Computed values

CdY<sub>2</sub>S<sub>4</sub> thiospinel / PET-OMat-S (machine-learned potential) / volume: 25.7 Å³/atom
Pt<sub>6</sub>GeSi<sub>2</sub> (space group #157) / DFT (PBEsol) / lattice constant a: 6.606 Å / lattice constant c: 3.517 Å / density: 16.23 g/cm³ / mean distance to the nearest neighbour: 2.430 Å / shortest distance from Pt to its first shell of neighbours: 2.366 Å / longest distance from Pt to its first shell of neighbours: 2.880 Å
half-Heusler PtHfGe (space group #216) / HSE06 hybrid DFT / calculated smallest direct gap: 2.348 eV
WTaS<sub>3</sub>Se, freestanding sheet / RPBE (remark: doubtful) / work function: 5.47 eV
ZrN (space group P-6m2) / MACE-MPA-0 (machine-learned potential) / energy of formation: -1.37 eV/atom; vs experimental value: ZrN (Fm-3m): formation enthalpy -87 kcal/mol (298 K)
Ba3V2O7 (space group I4/mmm) / SevenNet-0 (machine-learned potential) / elastic constant C44: 39.36 GPa / Poisson's ratio (Hill average): 0.280 / longitudinal speed of sound in a polycrystal: 5.078 km/s / transverse speed of sound in a polycrystal: 2.808 km/s / elastic Debye temperature: 380.2 K
Al<sub>3</sub>Ga<sub>2</sub>InN<sub>6</sub> (space group #8) / DFT-LDA (remark: doubtful: it includes the strain energy of another functional's geometry) / energy of formation: -1.07 eV/atom
AgYOS (space group #160) / DFT (PBEsol) / density: 5.993 g/cm³ / mean distance to the nearest neighbour: 2.380 Å / lattice constant a: 3.743 Å / lattice constant c: 16.77 Å / mean distance from the S site to its 3 nearest neighbours: 2.502 Å
Zn<sub>2</sub>Cl<sub>3</sub>Br (space group #156) / PET-MAD-S 1.6+D3(BJ) (machine-learned potential) / volume: 21.9 Å³/atom
lithium niobite (LiNbO<sub>2</sub>) (space group #156), at 2 gigapascals / PBE+D3(BJ) / lattice constant a: 2.876 Å / lattice constant c: 21.38 Å / density: 5.717 g/cm³ / mean distance to the nearest neighbour: 2.054 Å / shortest distance from O to its first shell of neighbours: 1.919 Å / longest distance from O to its first shell of neighbours: 2.150 Å
Ru<sub>5</sub>Mo<sub>3</sub> (space group #25), biaxial ε<sub>∥</sub> = +3%, (001) plane / r2SCAN meta-GGA / volume: 14.8 Å³/atom
TiZrSr<sub>2</sub>O<sub>6</sub> (space group #225), -3% strain along [001], no Poisson relaxation / RPBE / calculated smallest direct gap: 2.474 eV
PtNi3Al4 (space group P4/mmm), +2% biaxial strain in the (100) plane / DFT (PBE) / volume: 12.9 Å³/atom
Ba<sub>3</sub>B<sub>2</sub>As<sub>4</sub> (space group #19), biaxial ε<sub>∥</sub> = -2%, (010) plane / HSE06@PBE / calculated band gap: 1.74 eV
VTaO<sub>4</sub> (space group #65), same cell size and shape as TaWO<sub>4</sub> / DFT (PBE) / net moment: 0.29 μB/atom
Ni<sub>2</sub>Pd<sub>3</sub>VSiGe<sub>2</sub> (space group #6), biaxial ε<sub>∥</sub> = -2.4%, (001) plane / SevenNet-0 (machine-learned potential) (remark: doubtful: it relaxed to a cell whose proportions differ from the given one's by over 8%) / energy relative to the unstrained cell: 7.827 meV/atom / mean in-plane stress, positive in tension: -3.878 GPa